Relaxed structures from a DFT study of interstitial H near the interface of HfO2 on GaAs(110)

They can include metastable forms and reference structures, such as a clean host or a free molecule. Learned potentials proposed many of the starting structures, and made any amorphous part.

A periodic cell (As48Ga48H5Hf39O78, charge +1), relaxed in r2SCAN:
218
Lattice="11.3358 0 0 0 12.0234 0 -0.0142 0.5917 27.5038" pbc="T T T"
Ga 8.211 2.276 0.144
As 1.251 0.124 0.302
As 6.899 4.385 0.295
Ga 2.829 2.072 0.434
As 1.306 4.063 0.421
Ga 8.69 10.394 0.495
Ga 8.496 6.185 0.638
Ga 2.666 10.174 0.577
As 1.299 8.099 0.713
As 7.334 8.339 0.655
Ga 2.625 6.042 0.8
Ga 5.839 0.199 2.204
As 9.818 2.189 2.207
Ga 0.02 0.24 2.407
As 4.29 2.133 2.415
Ga 5.654 4.185 2.425
As 4.309 10.254 2.376
Ga 11.305 4.105 2.466
As 4.314 6.217 2.506
Ga 5.696 8.251 2.51
As 9.947 6.156 2.566
As 9.962 10.264 2.559
Ga 11.254 8.213 2.699
Ga 8.511 2.166 4.316
As 1.431 0.221 4.429
As 7.076 0.179 4.352
Ga 2.915 2.169 4.448
As 1.462 4.163 4.412
As 7.078 4.158 4.425
Ga 2.865 10.248 4.409
Ga 2.853 6.196 4.495
Ga 8.469 6.166 4.513
As 7.1 8.206 4.502
Ga 8.494 10.23 4.51
As 1.466 8.217 4.555
As 9.926 2.187 6.346
Ga 5.686 0.179 6.376
Ga 0.025 4.181 6.402
Ga 5.679 4.175 6.449
As 4.253 10.214 6.433
Ga 0.017 0.194 6.455
As 4.272 2.173 6.477
As 4.277 6.189 6.493
As 9.935 6.185 6.47
Ga 0.013 8.198 6.532
Ga 5.669 8.21 6.486
As 9.943 10.205 6.492
Ga 8.511 2.186 8.36
As 1.457 4.19 8.389
Ga 2.834 10.213 8.449
As 7.115 12.186 8.368
Ga 2.842 2.167 8.473
As 7.089 4.182 8.452
Ga 2.865 6.193 8.506
Ga 8.506 6.189 8.464
As 1.446 8.185 8.514
As 7.093 8.205 8.483
Ga 8.54 10.189 8.504
As 1.409 12.204 8.489
As 9.974 2.201 10.34
Ga 5.674 12.189 10.341
Ga 0.06 4.197 10.371
Ga 5.628 4.176 10.439
As 4.241 2.153 10.484
As 4.261 6.207 10.537
As 9.93 6.172 10.457
Ga 0.051 8.141 10.531
Ga 5.65 8.232 10.469
As 4.203 10.214 10.47
As 9.994 10.158 10.515
Ga 0.017 12.206 10.536
As 7.272 12.18 12.215
Ga 8.496 2.268 12.256
As 1.525 4.162 12.336
As 7.032 4.183 12.434
Ga 8.382 6.207 12.358
As 7.024 8.225 12.48
Ga 8.564 10.121 12.498
Ga 2.739 10.206 12.488
Ga 2.912 2.124 12.579
As 1.454 8.111 12.573
As 1.37 12.226 12.628
Ga 2.968 6.138 12.664
Ga 5.664 12.095 13.934
As 10.021 2.318 14.215
Ga -0.001 4.471 14.157
As 9.684 6.224 14.404
Ga 11.178 8.197 14.415
As 4.142 10.226 14.416
Ga 5.684 4.133 14.502
Ga 5.638 8.25 14.528
As 4.33 2.05 14.577
Ga 11.147 12.215 14.61
As 9.792 10.199 14.693
As 4.311 6.165 14.771
H 8.973 2.35 15.31
O 1.161 5.019 15.451
O 6.49 11.678 15.598
H 6.552 8.518 15.77
O 7.036 4.076 15.937
O 0.413 8.015 16.317
O 0.09 0.707 16.52
Hf 4.375 11.914 16.62
Hf 8.332 5.535 16.664
Hf 1.547 6.249 16.83
O 8.652 7.967 17.149
O 9.075 3.803 17.316
O 6.525 6.303 17.309
Hf 10.279 9.109 17.312
Hf 7.242 11.594 17.377
O 3.09 1.187 17.473
O 5.862 1.169 17.493
O 2.753 10.748 17.483
Hf 10.409 2.31 17.619
Hf 6.915 2.841 17.622
O 3.217 7.497 17.6
O 8.541 1.287 17.706
O 5.089 3.772 17.821
O 2.876 4.937 17.752
O 5.397 10.488 17.784
O 8.969 10.629 17.882
O 0.189 5.555 18.045
Hf 4.635 5.955 17.955
Hf 1.317 12.186 18.059
O 1.082 2.484 18.196
Hf 3.205 3.024 18.376
Hf 3.711 9.275 18.475
O 0.108 10.418 18.649
O 8.642 5.988 18.711
Hf 7.404 7.596 18.697
O 10.587 7.968 19.048
O 10.822 0.953 19.136
O 5.272 7.732 19.168
O 7.251 11.765 19.501
Hf 10.505 5.971 19.632
Hf 9.32 11.744 19.619
O 7.17 3.205 19.653
O 10.412 3.49 19.693
O 5.065 5.239 19.925
O 2.16 9.06 19.862
O 1.925 0.682 19.988
O 4.342 2.149 20.026
O 7.625 9.189 19.97
O 2.258 3.746 20.061
O 4.195 10.381 20.225
Hf 0.71 2.424 20.434
Hf 0.167 9.159 20.365
Hf 6.246 10.51 20.663
Hf 5.544 3.449 20.943
Hf 8.777 3.421 20.936
O 7.288 7.004 20.875
H 7.468 8.019 20.861
O 8.922 1.275 20.992
O 0.649 6.409 21.014
O 10.127 10.606 21.069
Hf 3.48 0.61 21.244
O 9.379 5.331 21.225
Hf 5.203 6.716 21.3
O 3.281 7.06 21.418
Hf 2.207 5.169 21.552
O 5.416 12.135 21.622
O 10.044 8.059 21.698
Hf 3.131 9.18 21.744
O 5.289 8.791 21.855
O 0.157 1.302 22.094
O 0.858 3.716 22.115
O 7.206 4.408 22.098
O 4.138 4.373 22.186
O 1.144 8.929 22.228
O 7.522 10.863 22.353
O 2.9 1.922 22.563
O 3.051 11.076 22.574
O 5.946 2.352 22.7
Hf 8.208 6.258 22.659
Hf 9.206 9.607 22.755
Hf 9.665 0.926 22.888
O 9.304 3.027 22.863
Hf 0.198 7.28 23.081
O 5.885 6.513 23.201
O 7.75 8.278 23.33
O 1.763 5.909 23.374
Hf 6.254 12.296 23.417
O 10.003 6.054 23.651
Hf 0.942 2.438 23.76
O 10.034 11.169 23.803
Hf 4.229 3.094 23.93
Hf 5.796 8.661 23.905
O 3.537 8.8 23.923
Hf 7.602 3.203 24.044
O 7.906 1.16 24.066
O 10.26 8.62 24.193
O 5.515 10.62 24.284
O 4.585 0.997 24.476
O 7.817 5.342 24.524
O 10.707 1.475 24.627
Hf 3.406 11.425 24.565
O 1.716 12.488 24.658
O 2.439 3.248 24.818
O 4.008 5.081 24.758
O 0.189 4.23 24.9
O 5.909 3.557 25.015
Hf 5.81 5.707 25.236
O 0.893 7.301 25.169
Hf 2.038 5.279 25.291
O 0.972 9.906 25.322
Hf 9.835 5.089 25.428
Hf 11.31 11.693 25.416
O 5.691 7.653 25.564
Hf 2.564 8.56 25.669
O 8.819 3.379 25.799
Hf 10.74 8.598 26.107
O 3.428 10.339 26.301
O 3.128 6.785 26.419
O 9.748 6.81 26.579
O 10.018 10.452 26.604
H 3.869 2.654 26.782
H 6.417 8.914 26.966
As 7.03 0.719 27.501

A periodic cell (As48Ga48H5Hf39O78, charge +1), relaxed in r2SCAN:
218
Lattice="11.3358 0 0 0 12.0234 0 -0.0142 0.5917 27.5038" pbc="T T T"
As 7.036 0.138 -0.001
Ga 8.223 2.276 0.149
As 1.236 0.13 0.314
As 6.899 4.37 0.299
Ga 2.821 2.072 0.438
As 1.293 4.061 0.415
Ga 8.671 10.407 0.509
Ga 8.48 6.179 0.635
Ga 2.64 10.174 0.582
As 1.255 8.099 0.707
As 7.331 8.346 0.669
Ga 2.602 6.046 0.795
Ga 5.827 0.205 2.203
As 9.814 2.192 2.213
Ga 0.013 0.245 2.423
As 4.278 2.136 2.419
Ga 5.643 4.186 2.422
As 4.296 10.254 2.37
Ga 11.299 4.109 2.466
As 4.302 6.221 2.493
Ga 5.685 8.253 2.515
As 9.934 6.156 2.562
As 9.951 10.274 2.566
Ga 11.23 8.217 2.711
Ga 8.499 2.17 4.317
As 1.426 0.225 4.438
As 7.064 0.183 4.351
As 1.455 4.167 4.411
As 7.065 4.162 4.424
Ga 2.857 10.251 4.41
Ga 2.907 2.175 4.454
Ga 2.847 6.198 4.49
Ga 8.459 6.168 4.513
As 7.091 8.209 4.504
Ga 8.482 10.235 4.515
As 1.459 8.219 4.551
As 9.918 2.191 6.344
Ga 5.677 0.184 6.377
Ga 0.016 4.185 6.401
As 4.245 10.217 6.432
Ga 0.008 0.198 6.46
As 4.265 2.178 6.479
Ga 5.672 4.18 6.453
As 4.27 6.193 6.487
As 9.927 6.189 6.469
Ga 0.005 8.202 6.53
Ga 5.662 8.214 6.487
As 9.935 10.209 6.492
Ga 8.505 2.189 8.361
As 1.45 4.193 8.384
Ga 2.826 10.218 8.449
As 7.108 12.191 8.365
As 1.402 0.187 8.492
Ga 2.836 2.172 8.477
As 7.083 4.186 8.454
Ga 2.858 6.196 8.5
Ga 8.501 6.194 8.467
As 1.44 8.189 8.509
As 7.088 8.209 8.48
Ga 8.534 10.194 8.506
As 9.967 2.206 10.34
Ga 5.669 12.194 10.339
Ga 0.054 4.201 10.367
Ga 5.624 4.18 10.444
As 4.235 2.158 10.487
As 4.257 6.21 10.526
As 9.925 6.176 10.458
Ga 0.045 8.146 10.526
Ga 5.643 8.237 10.463
As 4.197 10.22 10.469
As 9.989 10.162 10.514
Ga 0.012 12.211 10.541
As 7.273 12.184 12.206
Ga 8.489 2.277 12.257
As 1.514 4.167 12.332
As 7.026 4.194 12.442
Ga 8.381 6.213 12.365
As 7.019 8.227 12.469
Ga 8.562 10.12 12.499
Ga 2.735 10.209 12.49
Ga 2.905 2.132 12.585
Ga 2.963 6.14 12.65
As 1.454 8.114 12.562
As 1.365 12.231 12.634
Ga 5.662 12.101 13.92
Ga 11.317 4.482 14.149
As 10.011 2.323 14.216
As 9.67 6.234 14.417
Ga 11.18 8.188 14.404
As 4.147 10.227 14.414
Ga 5.689 4.161 14.522
Ga 5.644 8.246 14.521
As 4.338 2.062 14.576
Ga 11.136 12.215 14.615
As 9.793 10.187 14.687
As 4.29 6.181 14.763
H 8.956 2.371 15.303
O 1.168 5.016 15.427
O 6.493 11.672 15.58
H 6.584 8.475 15.749
O 7.031 4.136 15.954
O 0.424 7.999 16.303
O 0.107 0.718 16.509
Hf 4.389 11.93 16.604
Hf 8.338 5.612 16.736
Hf 1.589 6.244 16.793
O 8.668 7.895 17.233
O 9.065 3.813 17.32
Hf 10.261 9.055 17.305
O 6.549 6.306 17.446
Hf 7.254 11.604 17.353
O 3.11 1.187 17.477
O 5.887 1.189 17.456
O 2.759 10.75 17.476
Hf 10.418 2.333 17.614
Hf 6.938 2.868 17.605
O 3.262 7.497 17.621
O 8.574 1.29 17.699
O 2.903 4.923 17.718
O 5.111 3.777 17.846
O 5.409 10.507 17.784
O 8.975 10.62 17.832
O 0.247 5.522 18.02
Hf 4.653 5.948 18.005
Hf 1.324 12.194 18.047
O 1.11 2.473 18.195
Hf 3.226 3.026 18.374
Hf 3.737 9.295 18.458
O 0.082 10.423 18.648
O 8.726 5.954 18.764
Hf 7.438 7.572 18.943
O 10.67 7.93 19.033
O 10.846 0.949 19.119
O 5.293 7.75 19.25
O 7.271 11.797 19.475
Hf 10.577 5.924 19.612
Hf 9.356 11.715 19.557
O 7.16 3.208 19.653
O 10.441 3.46 19.662
O 2.18 9.061 19.849
O 1.942 0.664 19.991
O 4.354 2.119 20.043
O 4.942 5.211 19.976
O 7.7 9.252 19.982
O 2.28 3.745 20.058
O 4.208 10.386 20.216
Hf 0.193 9.157 20.341
Hf 0.743 2.41 20.425
Hf 6.281 10.522 20.62
Hf 8.792 3.358 20.89
O 7.255 6.818 20.862
O 8.953 1.256 20.952
Hf 5.535 3.425 20.965
O 0.676 6.379 21.039
O 10.193 10.646 21.061
Hf 3.498 0.575 21.247
O 9.441 5.254 21.214
Hf 5.247 6.749 21.28
O 3.29 7.066 21.445
Hf 2.263 5.16 21.564
O 5.434 12.1 21.64
O 10.099 8.086 21.655
Hf 3.133 9.16 21.711
O 5.301 8.815 21.885
O 0.18 1.293 22.086
O 0.9 3.701 22.112
O 7.234 4.316 22.109
O 4.134 4.298 22.247
H 7.274 8.377 22.184
O 1.159 8.931 22.23
O 7.586 10.891 22.329
Hf 8.215 6.121 22.549
O 2.919 1.858 22.596
O 3.08 11.038 22.597
O 5.951 2.305 22.717
Hf 9.278 9.669 22.679
Hf 9.685 0.91 22.848
O 9.321 2.991 22.837
Hf 0.196 7.261 23.052
O 7.676 8.302 23.076
O 5.855 6.513 23.216
O 1.784 5.913 23.384
Hf 6.279 12.261 23.426
O 10.004 6.045 23.609
Hf 0.945 2.436 23.753
O 10.086 11.165 23.78
Hf 4.244 3.053 23.968
Hf 7.632 3.152 24.044
Hf 5.577 8.623 23.986
O 3.516 8.74 23.964
O 7.937 1.12 24.066
O 10.12 8.594 24.178
O 5.541 10.588 24.312
O 4.619 0.975 24.518
O 7.835 5.311 24.482
O 10.702 1.474 24.613
Hf 3.398 11.452 24.572
O 1.706 12.479 24.684
O 2.437 3.234 24.823
O 4.028 5.046 24.82
O 0.192 4.225 24.881
O 5.944 3.524 25.022
O 0.819 7.306 25.149
Hf 5.853 5.658 25.227
Hf 2.042 5.263 25.286
O 0.883 9.894 25.304
Hf 9.836 5.094 25.397
Hf 11.285 11.716 25.437
O 5.773 7.604 25.613
Hf 2.449 8.567 25.704
O 8.838 3.376 25.799
Hf 10.654 8.609 26.075
O 3.377 10.338 26.282
O 3.079 6.806 26.401
O 9.711 6.801 26.564
O 9.972 10.475 26.597
H 3.862 2.638 26.784
H 6.411 8.953 26.985

A periodic cell (As48Ga48H5Hf39O78, charge +1), relaxed in r2SCAN:
218
Lattice="11.3358 0 0 0 12.0234 0 -0.0142 0.5917 27.5038" pbc="T T T"
As 7.058 0.11 0.017
Ga 8.23 2.254 0.165
As 1.298 0.106 0.323
As 6.915 4.356 0.326
Ga 2.86 2.057 0.448
As 1.335 4.042 0.439
Ga 8.713 10.386 0.514
Ga 2.708 10.146 0.572
Ga 8.5 6.174 0.654
As 1.336 8.075 0.723
As 7.355 8.335 0.681
Ga 2.655 6.017 0.806
Ga 5.864 0.188 2.222
As 9.842 2.173 2.214
Ga 0.052 0.227 2.419
As 4.314 2.121 2.43
Ga 5.669 4.175 2.45
As 4.33 10.243 2.388
Ga 11.318 4.096 2.47
As 4.335 6.21 2.52
Ga 5.715 8.244 2.531
As 9.961 6.149 2.574
As 9.988 10.257 2.574
Ga 11.277 8.204 2.703
Ga 8.527 2.161 4.319
As 1.446 0.22 4.448
As 7.092 0.175 4.369
As 1.473 4.163 4.417
As 7.096 4.155 4.441
Ga 2.876 10.245 4.416
Ga 2.925 2.169 4.455
Ga 2.865 6.195 4.503
Ga 8.485 6.165 4.523
As 7.118 8.204 4.52
Ga 8.512 10.228 4.522
As 1.477 8.215 4.567
As 9.935 2.193 6.349
Ga 5.692 0.184 6.384
Ga 0.033 4.188 6.404
As 4.26 10.218 6.443
Ga 0.024 0.2 6.467
As 4.28 2.179 6.485
Ga 5.686 4.182 6.457
As 4.285 6.196 6.503
As 9.943 6.192 6.483
Ga 0.02 8.205 6.543
Ga 5.678 8.217 6.496
As 9.951 10.211 6.509
Ga 8.508 2.199 8.354
As 1.463 4.204 8.387
As 7.113 12.199 8.379
As 1.414 0.194 8.499
Ga 2.845 2.18 8.48
As 7.086 4.197 8.462
Ga 2.868 6.209 8.514
Ga 8.504 6.202 8.472
As 1.448 8.199 8.527
As 7.093 8.22 8.497
Ga 2.837 10.226 8.458
Ga 8.54 10.204 8.518
As 9.977 2.216 10.321
Ga 5.666 12.21 10.348
Ga 0.06 4.216 10.362
Ga 5.618 4.2 10.446
As 4.235 2.175 10.497
As 9.926 6.188 10.463
Ga 0.039 8.158 10.536
Ga 5.642 8.259 10.478
As 4.189 10.238 10.49
As 9.989 10.178 10.534
Ga 0.018 12.225 10.541
As 4.254 6.236 10.552
Ga 8.5 2.293 12.229
As 7.263 12.206 12.223
As 1.523 4.197 12.324
As 7.038 4.207 12.425
Ga 8.377 6.237 12.364
As 7.015 8.25 12.487
Ga 8.553 10.149 12.516
Ga 2.702 10.228 12.502
Ga 2.912 2.156 12.601
As 1.414 8.145 12.595
As 1.353 12.265 12.644
Ga 2.95 6.17 12.678
Ga 5.614 12.089 13.905
Ga 11.304 4.515 14.114
As 10.008 2.388 14.186
As 9.653 6.269 14.422
Ga 11.127 8.231 14.44
As 4.109 10.221 14.427
Ga 5.711 4.165 14.496
Ga 5.63 8.252 14.533
As 4.341 2.072 14.596
Ga 11.141 12.284 14.635
As 9.742 10.283 14.744
As 4.308 6.165 14.777
H 8.916 2.55 15.208
O 1.149 4.951 15.438
O 6.412 11.546 15.577
H 6.545 8.481 15.78
O 7.06 4.194 15.924
O 0.357 7.974 16.329
O 0.178 0.763 16.488
Hf 4.457 11.9 16.633
Hf 8.331 5.688 16.766
Hf 1.471 6.181 16.828
Hf 7.577 11.822 17.108
O 8.678 1.442 17.289
O 8.589 7.937 17.293
O 5.995 1.197 17.363
O 9.064 3.914 17.372
Hf 10.225 9.035 17.361
O 3.163 1.143 17.523
O 6.509 6.296 17.456
O 3.11 7.448 17.536
O 2.729 10.712 17.458
Hf 10.497 2.483 17.606
Hf 6.938 2.942 17.556
O 5.075 3.75 17.752
O 2.819 4.905 17.775
Hf 4.575 5.944 17.936
O 8.994 10.603 17.922
O 0.086 5.435 17.991
O 5.367 10.576 17.983
Hf 1.335 12.183 18.033
O 1.148 2.481 18.198
Hf 3.214 3.003 18.396
Hf 3.551 9.179 18.467
O 0.076 10.42 18.716
O 8.634 6.016 18.819
O 10.81 0.99 19.048
Hf 7.262 7.565 18.975
O 10.623 7.896 19.047
O 5.127 7.707 19.136
O 7.434 12.029 19.229
O 7.193 3.17 19.629
Hf 10.48 5.887 19.641
Hf 9.447 11.709 19.647
O 10.438 3.476 19.701
O 4.961 5.122 19.873
O 2.101 8.889 19.852
Hf 6.048 10.825 19.914
O 1.905 0.633 20.012
O 4.37 2.038 19.99
O 2.28 3.666 20.119
O 7.269 9.328 20.052
O 4.01 10.334 20.216
Hf 0.142 9.079 20.392
Hf 0.709 2.357 20.493
Hf 5.561 3.353 20.887
O 7.098 6.818 20.873
O 8.994 1.255 20.966
Hf 8.783 3.374 20.966
O 0.635 6.364 21.015
O 10.153 10.535 21.09
Hf 3.474 0.537 21.251
O 9.368 5.289 21.251
H 6.103 8.797 21.319
Hf 5.146 6.43 21.415
O 3.263 7.002 21.448
O 5.485 11.992 21.477
Hf 2.164 5.13 21.558
O 10.022 8.02 21.71
Hf 3.106 9.104 21.744
O 5.289 8.623 21.858
O 0.105 1.258 22.134
O 0.816 3.679 22.129
O 7.188 4.342 22.114
O 4.213 4.418 22.168
O 1.146 8.883 22.244
O 2.907 1.899 22.514
O 7.948 11.222 22.543
O 5.906 2.262 22.619
Hf 8.147 6.274 22.602
O 3.087 11.02 22.601
Hf 9.235 9.61 22.799
Hf 9.547 0.798 22.938
O 9.292 2.951 22.876
Hf 0.171 7.227 23.108
O 5.886 6.465 23.3
O 7.698 8.339 23.287
Hf 6.319 12.246 23.313
O 1.739 5.856 23.384
O 9.973 6.028 23.632
Hf 0.853 2.405 23.783
O 10.238 11.1 23.811
Hf 4.22 3.049 23.904
O 3.579 8.693 23.897
Hf 5.779 8.593 23.98
Hf 7.622 3.201 24.072
O 7.852 1.195 24.175
O 10.245 8.565 24.228
O 5.562 10.585 24.189
O 4.616 0.979 24.446
O 7.809 5.346 24.526
Hf 3.44 11.439 24.57
O 10.658 1.419 24.678
O 1.735 12.477 24.66
O 2.416 3.21 24.768
O 3.996 5.03 24.774
O 0.161 4.204 24.923
O 5.894 3.518 24.984
O 0.896 7.257 25.177
Hf 2.028 5.23 25.303
Hf 5.798 5.649 25.29
O 0.998 9.853 25.345
Hf 9.81 5.106 25.424
Hf 0.014 11.672 25.439
O 5.718 7.61 25.64
Hf 2.578 8.523 25.657
O 8.813 3.394 25.82
Hf 10.761 8.583 26.133
O 3.472 10.301 26.274
O 3.138 6.752 26.419
O 9.754 6.801 26.602
O 10.04 10.434 26.625
H 3.875 2.657 26.773
H 6.431 8.936 26.998

A periodic cell (As48Ga48H5Hf39O78, charge -1), relaxed in r2SCAN:
218
Lattice="11.3358 0 0 0 12.0234 0 -0.0142 0.5917 27.5038" pbc="T T T"
As 7.041 0.116 0.003
Ga 8.205 2.276 0.104
As 1.23 0.106 0.303
As 6.886 4.368 0.295
Ga 2.814 2.044 0.445
As 1.308 4.037 0.45
Ga 8.682 10.374 0.48
Ga 8.487 6.161 0.633
Ga 2.623 10.144 0.581
As 1.247 8.08 0.716
As 7.326 8.319 0.661
Ga 2.595 6.038 0.803
Ga 5.834 0.183 2.202
As 9.805 2.173 2.205
Ga 0.012 0.229 2.406
As 4.288 2.116 2.424
Ga 5.649 4.173 2.416
As 4.294 10.238 2.369
Ga 11.298 4.081 2.471
As 4.304 6.205 2.499
Ga 5.686 8.237 2.507
As 9.938 6.135 2.568
As 9.951 10.25 2.557
Ga 11.24 8.197 2.704
Ga 8.508 2.153 4.311
As 1.427 0.207 4.433
As 7.071 0.165 4.355
As 1.459 4.149 4.42
As 7.069 4.143 4.428
Ga 2.865 10.235 4.405
Ga 2.914 2.155 4.452
Ga 8.466 6.148 4.51
Ga 2.852 6.183 4.489
As 7.097 8.192 4.498
Ga 8.492 10.218 4.507
As 1.461 8.204 4.556
As 9.924 2.175 6.344
Ga 5.688 0.167 6.38
Ga 0.028 4.168 6.411
As 4.252 10.202 6.431
Ga 0.02 0.184 6.46
As 4.272 2.161 6.481
Ga 5.682 4.162 6.457
As 4.278 6.176 6.487
As 9.934 6.172 6.469
Ga 0.016 8.186 6.534
Ga 5.673 8.198 6.481
As 9.944 10.194 6.489
Ga 8.519 2.175 8.365
As 1.458 4.178 8.398
Ga 2.836 10.205 8.448
As 7.118 12.176 8.37
Ga 2.848 2.156 8.481
As 7.092 4.17 8.461
Ga 2.87 6.181 8.501
Ga 8.515 6.176 8.471
As 1.449 8.174 8.512
As 7.1 8.194 8.471
Ga 8.549 10.18 8.506
As 1.408 12.197 8.497
As 9.975 2.194 10.345
Ga 5.68 12.177 10.35
Ga 0.071 4.186 10.392
As 4.248 2.145 10.487
Ga 5.639 4.168 10.462
As 4.269 6.197 10.52
As 9.937 6.161 10.461
Ga 0.062 8.129 10.536
Ga 5.656 8.226 10.456
As 10.006 10.148 10.51
As 4.203 10.207 10.464
Ga 0.026 12.201 10.56
As 7.29 12.167 12.203
Ga 8.49 2.269 12.263
As 1.528 4.154 12.36
Ga 8.398 6.202 12.376
As 7.034 8.219 12.45
As 7.029 4.188 12.463
Ga 8.588 10.109 12.505
Ga 2.745 10.204 12.495
Ga 2.922 2.112 12.59
As 1.47 8.101 12.564
Ga 2.982 6.128 12.651
As 1.366 12.225 12.658
Ga 5.723 12.047 13.958
As 9.996 2.322 14.209
Ga 11.317 4.471 14.179
As 9.675 6.222 14.423
Ga 11.198 8.167 14.417
As 4.154 10.213 14.407
As 4.388 2.04 14.547
Ga 5.644 8.227 14.497
Ga 5.714 4.15 14.584
As 9.822 10.175 14.676
Ga 11.119 12.236 14.671
As 4.29 6.17 14.753
H 8.957 2.386 15.31
O 1.125 4.988 15.497
O 6.555 11.554 15.573
H 6.64 8.434 15.674
O 7.023 4.093 16.007
O 0.47 8.006 16.297
O 0.077 0.779 16.536
Hf 4.317 12.003 16.582
Hf 8.327 5.654 16.794
Hf 1.593 6.235 16.847
O 8.801 7.838 17.162
O 9.093 3.864 17.328
Hf 10.312 9.067 17.315
O 5.919 1.09 17.423
Hf 7.099 11.193 17.398
O 3.091 1.239 17.492
O 6.542 6.36 17.469
O 2.629 10.784 17.45
Hf 6.95 2.775 17.649
Hf 10.412 2.402 17.712
O 2.945 4.925 17.71
O 3.254 7.496 17.668
O 5.139 10.544 17.71
O 9.027 10.639 17.802
O 8.648 1.355 17.931
O 5.138 3.756 17.906
H 6.976 9.287 17.869
O 0.29 5.583 18.128
Hf 4.676 5.972 18.067
Hf 1.286 12.236 18.085
O 1.119 2.517 18.245
Hf 3.242 3.048 18.427
Hf 3.622 9.344 18.476
O 0.081 10.489 18.673
O 8.732 6.035 18.776
Hf 7.465 7.733 18.94
O 10.678 8.005 19.07
O 10.886 0.989 19.209
O 5.288 7.804 19.289
O 7.196 11.668 19.442
Hf 9.299 11.811 19.499
O 7.15 3.235 19.683
O 10.444 3.496 19.71
Hf 10.549 6.007 19.685
O 2.118 9.133 19.892
O 1.973 0.694 20.01
O 4.873 5.242 20.022
O 4.375 2.137 20.083
O 2.292 3.774 20.092
O 4.218 10.37 20.23
O 7.817 9.211 20.283
Hf 0.133 9.271 20.393
Hf 0.753 2.43 20.462
Hf 6.304 10.457 20.749
O 7.223 6.781 20.826
Hf 8.783 3.408 20.928
O 8.868 1.272 20.963
Hf 5.536 3.472 21.001
O 0.673 6.366 21.1
O 10.104 10.712 21.072
O 9.402 5.304 21.247
Hf 3.517 0.589 21.265
Hf 5.265 6.843 21.252
O 3.274 7.089 21.462
Hf 2.289 5.178 21.592
O 10.077 8.058 21.646
Hf 3.109 9.176 21.75
O 5.437 12.086 21.677
O 5.272 8.848 21.93
O 0.147 1.291 22.093
O 7.217 4.326 22.142
O 0.911 3.705 22.15
O 4.107 4.266 22.295
O 1.125 8.953 22.252
O 7.54 10.922 22.43
O 2.89 1.854 22.614
Hf 8.149 6.26 22.576
O 3.055 11.061 22.596
O 5.924 2.308 22.745
Hf 9.148 9.578 22.662
Hf 9.642 0.863 22.823
O 9.32 2.978 22.85
Hf 0.194 7.261 23.051
O 5.846 6.505 23.2
O 7.714 8.27 23.331
O 1.794 5.917 23.416
Hf 6.254 12.283 23.476
O 9.979 6.069 23.617
Hf 0.92 2.411 23.76
O 10.028 11.123 23.772
Hf 4.211 3.03 23.996
Hf 7.602 3.176 24.011
Hf 5.787 8.644 23.954
O 3.518 8.813 23.965
O 7.922 1.143 24.082
O 10.206 8.609 24.151
O 5.523 10.597 24.353
O 4.568 0.956 24.548
O 7.806 5.322 24.489
O 10.678 1.438 24.607
Hf 3.391 11.386 24.58
O 1.692 12.438 24.681
O 3.995 5.024 24.837
O 2.401 3.207 24.861
O 0.166 4.225 24.903
O 5.924 3.525 25.034
Hf 5.813 5.672 25.194
O 0.837 7.28 25.18
Hf 2.014 5.243 25.3
O 0.926 9.87 25.325
Hf 9.803 5.105 25.372
Hf 11.259 11.667 25.372
O 5.682 7.604 25.6
Hf 2.512 8.536 25.665
O 8.815 3.382 25.802
Hf 10.687 8.58 26.044
O 3.382 10.305 26.33
O 3.075 6.775 26.433
O 9.706 6.791 26.571
O 9.972 10.44 26.591
H 3.87 2.625 26.809
H 6.406 8.876 26.973
